First-principles data

PBE0-D3(BJ)//ωB97X-D3(BJ) predicts that the gas-phase ion-pair formation e⁻ + SiH2(tBu) → SiH(tBu)⁺ + H⁻ + e⁻ (remark: not checked against measurements) has a reaction threshold energy from thermochemistry at 0 K of 9.93 eV.
DFT-r2SCAN gives an O atom (bonded to 1 In, 1 Ga and 1 Zn; 2.77 Å from the defect) at interstitial H (charge -1; as H on metal; nearest metals In at 1.8 Å, Zn at 2.0 Å, Ga at 2.9 Å, Ga at 3.0 Å and Ga at 3.2 Å) in amorphous form of InGaZnO₄ (remark: not checked against measurements; a learned potential made the glass; usually not the lowest form at this charge; includes a lasting rearrangement of the glass; without the cell's charged background, about 0.2 eV higher per unit of positive charge; with the core hole its sign may differ) an initial-state oxygen 1s core-electron binding energy minus its mean value in the film without defects of 0.04 eV and an initial-state ΔBE(O 1s) vs. the same atom without the defect of -0.18 eV.
r2SCAN on r2SCAN+rVV10 geometries predicts that a C atom (in C6H19GaN3; bonded to 3 H and N; C-N 1.48 Å; one of 2 alike) of reacted Ga(NMe2)3 (turned into C6H19GaN3 (with H from the slab, on O)) on α-cristobalite SiO₂(101) surface with 4.9 single silanol groups per nm² (θ = 0.61 nm⁻²) (remark: other products may be lower) has an initial-state Bader charge of C (no core hole) of 0.30 e, a net Bader charge of the core-ionized carbon atom, core-hole charge included of -0.79 e, an adsorbate's uptake of Bader electrons in response to core ionisation (overstates the charge transfer) of 0.08 and a max–min spread in initial-state C 1s chemical shifts among like atoms of 0.22 eV.
harmonic transition-state theory on r2SCAN+rVV10//rev-vdW-DF2 predicts that the reaction (CH3)3CNH* → (CH3)3CN* + H* on Mo(111) (remark: the same calculation in rev-vdW-DF2 missed its lab check on barriers) has a log10(kf/s⁻¹) at 200 °C of 4.3, a log10(kf/s⁻¹) at 300 °C of 5.9, a log10(kf/s⁻¹) at 400 °C of 7.1 and a log10 of the backward rate constant in site⁻¹ s⁻¹ at 300 °C and unit coverages of 2.7.